{"compound": "intermetallic Pd3NiAu2", "space_group": "P4/mmm", "system": "on the lattice of Pd3NiCu2", "method": "PBEsol+SOC", "density of states within about 0.2 eV of the Fermi level [states/eV per atom]": 0.884, "largest spin moment on one atom [μB]": 0.578, "largest orbital moment on one atom, in size [μB]": 0.051}
{"compound": "intermetallic Ti2Pt3", "space_group": "Cmcm", "system": "+2.4% uniaxial strain along [001]", "method": "PBEsol", "calculated band gap [eV]": 0.00}
{"compound": "cadmium mercury zinc telluride (Cd3Hg2ZnTe6)", "space_group": "Cm", "system": "-3% biaxial strain in the (001) plane", "method": "PET-MAD-S 1.6 (machine-learned potential)", "energy relative to the unstrained cell [meV/atom]": 12.93, "mean in-plane stress, positive in tension [GPa]": -2.056}
{"compound": "niobium silicide (NbSi)", "space_group": "P6_3/mmc", "method": "WC", "remark": "doubtful: it includes the strain energy of another functional's geometry", "energy relative to the Cmmm structure [meV/atom]": -10.16}
{"compound": "hexagonal diamond Si", "space_group": "P6_3/mmc", "system": "-1.2% biaxial strain in the (11-20) plane", "method": "SCC-DFTB (tight binding)", "energy relative to the unstrained cell [meV/atom]": 3.939, "mean in-plane stress, positive in tension [GPa]": -2.610}
{"compound": "iron bismuth fluoride (FeBi2F8)", "space_group": "C2/m", "system": "+1% biaxial strain in the (001) plane", "method": "PBEsol", "volume [Å³ per atom]": 14.6}
{"compound": "cesium sodium aluminum iodide (Cs2NaAlI6)", "space_group": "P-3m1", "method": "PET-OMat-S (machine-learned potential)", "elastic constant C44 [GPa]": 1.29, "Poisson's ratio (Hill average)": 0.290}
{"compound": "CS14", "space_group": "R-3m", "system": "at 6 GPa", "method": "HSE06+D3(BJ)", "calculated smallest direct gap [eV]": 3.061}